Computed values

methylated amorphous SiO2 (a model of SiOCH), with 2.8 Si-CH3 and 1.4 OH per nm², (tert-butyl)phosphine adsorbed, 1.45 nm² cell, gas at 10 Pa by transition-state theory on optB88-vdW//r2SCAN+rVV10 (remark: not checked against measurements; one patch of a glass that a learned potential made; the slab may have a lower form) => log10 of the equilibrium fractional coverage by the intact molecule, ignoring reactions (250 °C) -5.5
splitting of a free RuF(OH) molecule into neutral Ru(OH) and F fragments by B2GP-PLYP-D3(BJ)//ωB97X-D3(BJ) (remark: not checked against measurements) => bond dissociation energy at 0 K 5.12 eV
supported Ir_2 cluster on (2×1) Si(100) with a non-alternating OH/H termination (one of each per dimer, OH on one side of the row only), most stable structure found, including reactions with the surface by r2SCAN+rVV10 (remark: this method missed its lab check; an atom lies within the surface; it reacts with the surface, and a lower structure may well be missing) => binding energy per atom against isolated adatoms (positive if bound) 0.22 eV, energy per atom relative to the bulk metal 1.19 eV, binding energy per atom against free atoms (positive if bound) 6.39 eV
clean (110) facet of GaAs, etch step HF(g) → F (on 1 Ga) + H (on 1 As) (HF splitting its H-F bond, starting over Ga and As), simulation box with 1.35 nm² in-plane area by HSE06-D3(BJ)//r2SCAN+rVV10 (remark: not checked against measurements) => adsorption energy before reaction (negative if bound) -0.49 eV, reaction energy (from the separated reactants to the product) -0.55 eV, energy of the same dissociation (from the separated reactants to its lowest product found, which may be bonded otherwise than in the equation) -0.82 eV
wurtzite AlN with In on 25% of the cation sites, with the dopants confined to every second basal plane, stress-free, Al36In12N48 cell by DFT-HSE06 (remark: the same calculation in r2SCAN+rVV10 missed its lab check) => optical permittivity perpendicular to c 4.62, optical permittivity along c 4.84
gas-phase reaction CH3CH(OH)CH2NCH2 → CH3CHCHNCH2 + H2O by PBE0-D3(BJ) (remark: the same calculation in ωB97M-V missed its lab check on main-group barriers) => activation enthalpy at 298 K (one step) 247.2 kJ/mol, activation entropy at 298 K and 1 bar (one step) 3 J/(mol K)
aluminum nitride (space group P63mc), wurtzite-type, uniaxial deformation normal to (10-10) without Poisson relaxation by DFT-r2SCAN => lowest phonon frequency (over a small supercell's wavevectors without the translations, negative if imaginary, at 18% tensile strain) 5.34 THz
amorphous Si3N4 with 4.3 F and 4.3 NH per nm², reaction F* + RuO4 → RuO4F* (bound by one of its O in the place of that F), 1.16 nm² cell by r2SCAN+rVV10 (remark: one patch of a glass that a learned potential made; the slab has a lower form) => Bader charge of the reacting Si atom at the transition state 3.25 e, Bader charge of the reacting F atom at the transition state -0.75 e, Bader charge of the reacting Ru atom at the transition state 2.40 e, Bader charge of the reacting O atom at the transition state -1.25 e
the gas-phase dissociation ZrOBr → ZrO + Br by r2SCAN-D4//ωB97X-D3(BJ) (remark: not checked against measurements; a ground state's spin is unsure) => bond dissociation energy at 0 K 4.33 eV
O vacancy near the interface of monoclinic HfO2 with its (001) face on amorphous SiO2, interface 2 + 1.7 Å into m-HfO2, 3 hafnium neighbours by DFT-HSE06 (remark: one site in one model) => net spin moment (charge state +1) 1 μB, shortest distance across the vacancy, Hf-Hf (charge state +1) 3.61 Å, largest Hirshfeld spin of one atom, on Hf (charge state +1) 0.29 μB
wurtzite zinc(II) oxide, Si_{Zn}–v_{Zn}, charge +1, spin 1/2, about C1 symmetry, nucleus: O with 4 Zn at 1.97 to 1.98 Å, 3.01 Å from the atom with the most spin by DFT-HSE06 => net p spin on the atom (in its PAW sphere) 0.026 electrons
the gas-phase dissociation HfO(OH)⁻ → Hf(OH)⁻ + O by ωB97M-V//ωB97X-D3(BJ) (remark: not checked against measurements; an electronic state is unsure) => dissociation energy at 0 K 8.92 eV
aqueous conversion of [Ni(C6H5O7)(H2O)3]⁻ (octahedral, triplet, ligand bound by 1 alcohol OH and 2 carboxyl O, protonated at coordinated alcohol O) to [Ni(C6H5O7)(H2O)4]⁻ (octahedral, triplet, ligand bound by 1 alcohol OH and 1 carboxyl O, protonated at coordinated alcohol O), balanced by liquid water; ligand, in any protonation state: citrate by ωB97M-V/SMD//B3LYP-D4 with no outer waters (remark: not checked against measurements) => standard Gibbs energy change at 25 °C 32.6 kJ/mol
cobalt disilicide (space group Fm-3m), free-standing (100) slab, 1.24 nm thick,, 9-atomic-layer slab with two Si-terminated surfaces by PBEsol on rescaled r2SCAN geometries (remark: not checked against measurements) => excess energy over the bulk crystal (0 K, surplus atoms referred to diamond Si) 0.226 eV/atom, excess energy per nominal surface area (0 K, surplus atoms referred to diamond Si) 1.80 J/m²
4-formula-unit SrTiO3 perovskite supercell with 3 Ba substituted for Sr, lowest arrangement found, (001) film clamped to the lattice of LaNiO3, space group P4mm, pseudocubic axes a ≤ b by DFT-PBEsol (remark: not checked against measurements; for one orientation of the dopants; omits the quantum motion that keeps real SrTiO3 non-polar; includes local shifts around the defects) => mean polar displacement of Ti along a 0.000 Å, mean polar displacement of Ti along b 0.000 Å, mean polar displacement of Ti along c 0.316 Å
amorphous In-Zn mixed oxide with a molar In-to-Zn ratio of 5:1, O atom (bonded to 3 In; 3.87 Å from the defect) at interstitial H (charge +1; as a hydroxyl; nearest metals In at 2.6 Å, In at 2.7 Å, In at 2.7 Å, In at 2.8 Å and In at 3.0 Å) by HSE06 on r2SCAN geometries (remark: such values missed their lab check; a learned potential made the glass) => quadrupole coupling C_Q of ¹⁷O 3.66 MHz
clean (111) surface of copper, methoxo(methyl)bis(methylcyclopentadienyl)hafnium adsorbed on a full inhibitor layer of butanethiol (bound by BuSH → C4H9S* + ½ H2; 6.1 per nm²), in-plane cell area 1.48 nm², pressure of the gas 10 Pa by transition-state theory on optB88-vdW//r2SCAN+rVV10 (remark: not checked against measurements; with estimated vibrations) => log10 of the equilibrium fractional coverage by the intact molecule, ignoring reactions (250 °C) -8.3
CH3CH2CH2CH3* → CH3CH2CH2CH2* + H* on Al/Ni-terminated NiAl(110) by rev-vdW-DF2 (remark: not checked against measurements) => reaction energy (each species adsorbed separately) 0.73 eV
amorphous multicomponent oxide with In, Ga and Zn cations in a mole ratio of 3:2:1, O atom (bonded to 3 In; to 4 In without the defect; 2.36 Å from the defect) at an O vacancy holding two H (charge +2; as one H on metal and a hydroxyl; the missing O was bonded to 2 In and 1 Zn; nearest metals In at 1.9 Å, Zn at 2.3 Å, In at 2.6 Å, Ga at 2.9 Å and Ga at 3.3 Å) by DFT-r2SCAN (remark: not checked against measurements; a learned potential made the glass; without the cell's charged background, about 0.2 eV higher per unit of positive charge; with the core hole its sign may differ) => initial-state O 1s binding-energy shift (relative to its element's mean in the defect-free film) 0.69 eV, initial-state O 1s binding-energy shift (relative to the same atom without the defect) 0.16 eV
reaction hfac* → CHC(CF3)O* + CF3CO* on Ir(111), hfac: hexafluoroacetylacetonate by optB88-vdW//rev-vdW-DF2 (remark: the same calculation in rev-vdW-DF2 missed its lab check) => activation barrier from the adsorbed reactant 0.38 eV
clean (110) surface of tungsten, reaction HfCp(NMe2)3 → C11H22HfN3* + H* (by C-H scission; HfCp(NMe2)3 = (cyclopentadienyl)tris(dimethylamido)hafnium) at a full inhibitor layer of ethanethiol (bound by EtSH → C2H5S* + ½ H2; 6.1 per nm²), less one molecule per cell,, 1.48 nm² of surface per supercell by optB88-vdW//r2SCAN+rVV10 (remark: not checked against measurements) => transition-state energy (relative to the separated reactants) 0.25 eV, activation barrier (from the adsorbed state) 0.83 eV, shift of the transition-state energy by the inhibitor (inhibited less uninhibited surface, each at its best site) 2.77 eV
gaseous Ir(SiH2Cl)(EtCp)Cl by ωB97X-D3(BJ) => dipole moment 6.17 D
titanium silicocarbide (space group P63/mmc), W_{Si} by DFT-r2SCAN (remark: not checked against measurements) => solution energy (against bulk W and bulk Si) 2.05 eV
gas-phase ion-pair process e⁻ + Ga(OAc)2 → Ga(OAc)⁺ + OAc⁻ + e⁻ by ωB97M-V//ωB97X-D3(BJ) (remark: not checked against measurements) => thermochemical threshold energy at 0 K 8.05 eV
gas-phase dissociation Zr(NH2)(NMe2)⁻ → Zr(NMe2)⁻ + NH2 by ωB97M-V//ωB97X-D3(BJ) (remark: not checked against measurements) => dissociation energy at 0 K 4.28 eV
aqueous cleavage of the Si-Si bond of SiH2(OH)-SiH2BH3⁻ (a cluster model of boron-doped silicon) by HF, 3 extra explicit H2O, [etchant] = 1 M, associative pathway by LC-ωPBE-D3(BJ)/SMD//B3LYP-D4 (remark: this method missed its lab check) => Gibbs energy of the reactant complex relative to the separated reactants (25 °C) 21.5 kJ/mol, Gibbs energy of the intermediate relative to the separated reactants (adduct, 25 °C) 73.3 kJ/mol, Gibbs energy of the second transition state relative to the separated reactants (Si-Si breaks and H transfer, 25 °C) 146.2 kJ/mol, Gibbs energy of the product complex relative to the separated reactants (25 °C) -82.7 kJ/mol
peroxide O-O bond arising from self-trapping of holes (net charge +2) in InGaZnO4 glass cooled at 3 K ps⁻¹, on atoms within a few Å of an O site at the top of the valence band, originally bonded to Ga at 1.86 Å, Zn at 1.88 Å, In at 2.10 Å, Zn at 2.15 Å, Fermi level at the conduction band minimum, against the perfect film by DFT-HSE06 (remark: a learned potential made the glass; not checked against measurements, and a related check on crystals missed; one site in one model) => formation energy (charge +2) 3.07 eV
gas-phase reaction Ta(OtBu)5 + H2S → Ta(OtBu)4(SH) + tBuOH by PBE0-D3(BJ) => magnitude of the transition state's imaginary frequency 655 cm-1, S-H distance in the transition state (breaking bond) 1.511 Å, Ta-O distance in the transition state (breaking bond) 2.082 Å, O-H distance in the transition state (forming bond) 1.373 Å, Ta-S distance in the transition state (forming bond) 2.849 Å
CHCCHCCHCO* → CHCCHCCH* + CO* on Ru(0001) by RPBE//rev-vdW-DF2 (remark: not checked against measurements) => reaction energy (each species adsorbed separately) -0.50 eV
diamond-cubic germanium, Cr_{i} by DFT-r2SCAN => Bader charge of the Cr atom (defect charge +1) 0.77 e
SiF3N(CH3)2* → N(CH3)2* + SiF3* on Si-terminated TaSi2(10-12) by optB88-vdW//rev-vdW-DF2 (remark: the same calculation in rev-vdW-DF2 missed its lab check) => activation barrier from the adsorbed reactant 0.43 eV, energy of the transition state relative to the gas-phase reactant -0.23 eV
capacitor stack at 0 V (film: wurtzite Al0.67Sc0.33N (0001), both electrodes: Hf (0001)), 8 cation layers thick, ordered alloy with zigzag minority-cation chains, hcp Hf strained to match the film, single domain by LDA on r2SCAN+rVV10 geometries (remark: not checked against measurements; an interface reacted; a band edge is near the Fermi level in r2SCAN+rVV10, so carriers may spill into the film) => out-of-plane electric field in the film (negative if it opposes the polarization) 3.8 MV/cm